* C₁₅H₁₇BrO₃S (P1̄, No. 2): r²SCAN+SOC energy separation of the spin-split valence bands 0.00 meV, spin-splitting parameter α of the valence band 0.00 eV Å, spin splitting of the conduction band 0.00 meV, SOC-induced spin-splitting parameter α (conduction band) 0.00 eV Å
* Br₄GaLa (C2/m, No. 12): r²SCAN+rVV10 shifted to the HSE06 gap refractive index at 589 nm normal to the bc plane 2.00, refractive index along the b axis at 589 nm 2.11, n (E ∥ c, λ = 589 nm) 2.19
* Ba₂InO₆Pd (Fm3̄m, No. 225): r2SCAN meta-GGA DOS at the Fermi level 0.60 per eV per atom
* Ba₂F₂MnS₃ (Pnma, No. 62): r2SCAN meta-GGA density of states effective mass for electrons 6.5 mₑ, CB effective density of states at room temperature 4.1e+20 per cm³, energy of the next same-spin conduction band above the lowest conduction band 0.00 eV, energy offset to the CBM of the other spin channel 1.03 eV, hole mass 5.6 mₑ, density of states effective mass of holes 5.9 mₑ
* Cs₈F₃H₅ (R3̄m, No. 166): r²SCAN+rVV10 electron band mass 0.69 mₑ
* CdMo₃O₁₂Th (P6₃/m, No. 176): r²SCAN+SOC energy separation of the spin-split valence bands 0.00 meV, spin-splitting parameter α of the valence band 0.00 eV Å, spin splitting of the conduction band 0.00 meV, SOC-induced spin-splitting parameter α (conduction band) 0.00 eV Å
* Zr3Rh4 (R-3): r2SCAN meta-GGA ⟨V_Bader⟩(Zr) 13.0 Å³, ⟨V_Bader⟩(Rh) 20.1 Å³
* Ge₂Sc₃Zn₄ (P6̄2m, No. 189): r2SCAN meta-GGA ε_2 at 3 eV excluding the intraband (Drude) term 18, ε_2 at 5 eV excluding the intraband (Drude) term 9.8
* CoGdKO₃ (Cmcm, No. 63): r²SCAN+U ⟨V_Bader⟩(K) 20.9 Å³, ⟨V_Bader⟩(Gd) 15.1 Å³, ⟨V_Bader⟩(Co) 11.1 Å³, ⟨V_Bader⟩(O) 17.6 Å³
* AsIn₂LiO₆ (R3, No. 146): r2SCAN meta-GGA electron band mass 0.30 mₑ
* IrRh (C2/m, No. 12): r2SCAN meta-GGA EFG V_zz (Rh) 0.90 ×10²¹ V/m², Rh quadrupolar asymmetry parameter η_Q 0.43
* AgAu5Zn2 (Immm): r2SCAN meta-GGA EFG V_zz (Ag) 4.26 ×10²¹ V/m², Ag quadrupolar asymmetry parameter η_Q 0.29, EFG V_zz (Zn) 6.25 ×10²¹ V/m², Zn quadrupolar asymmetry parameter η_Q 0.48, absolute value of eQV_zz/h at the zinc nucleus 18.4 MHz, Zn NQR frequency ν_NQR (highest line) 5.31 MHz
* CoGe₂IrSr (I4̄m2, No. 119): r2SCAN meta-GGA plasma energy 3.34 eV, v_F,rms 5.29 ×10⁵ m/s, resistivity–mean free path product (ρλ) 24.4 ×10⁻¹⁶ Ω m², smallest intraband plasma frequency 2.91 eV, Drude plasma energy (maximum over directions) 4.05 eV, ρλ product along the best axis 18.8 ×10⁻¹⁶ Ω m²
* Y3PdZn2 (P4/mmm): r2SCAN meta-GGA compression modulus 74 GPa
* IrNi₅ (Cm, No. 8): r2SCAN meta-GGA ρλ product along the least favorable axis 11.8 ×10⁻¹⁶ Ω m², transport spin polarization 31 %
* Cu₂HfSn₂Y (P3̄m1, No. 164): r2SCAN meta-GGA ρλ product along the least favorable axis 62.1 ×10⁻¹⁶ Ω m²